Sn7Ge9 (P3m1, no. 156) by hybrid DFT (HSE06) -> computed energy of the lowest unoccupied state relative to the highest occupied state 0.044 eV
HfV6Ge6 (P6/mmm, no. 191), W_V center, 1 in 18 by r2SCAN+D3(BJ)+SOC -> computed energy of the lowest unoccupied state relative to the highest occupied state 0.000 eV
VSe2, neutral V vacancy in a sheet, 36-atom cell by optPBE-vdW (remark: doubtful: the moment doesn't fit the electron count, so bands are partly filled on this k-mesh) -> computed energy of the lowest unoccupied state relative to the highest occupied state 0.000 eV
RaCdSbF (P4/nmm), As substituting for Sb, 1 in 8 by DFT (PBEsol) -> computed energy of the lowest unoccupied state relative to the highest occupied state 0.124 eV